HISS gives In4AlN5 [R3m] (-3% uniaxial strain along [1-100]) a calculated minimum vertical band gap of 1.688 eV, an E_strained − E_unstrained of 7.568 meV atom⁻¹ and an applied uniaxial stress (σ > 0 for tension) of -5.524 GPa.
HSE06 hybrid DFT gives B3 beryllium telluride ([001] axis strained uniaxially by +0.5%) a calculated minimum vertical band gap of 4.484 eV. In experiments on unstrained BeTe (F-43m), the smallest direct gap is 4.1 eV (298 K).